Simulation summary

Q: What does DFT-r2SCAN give for the platinum indium boride Pt<sub>7</sub>InB<sub>2</sub> (C222, orthorhombic)?
A: The ε<sub>1</sub> at 633 nm is -1.8 and the imaginary dielectric function ε<sub>2</sub>(633 nm) is 21.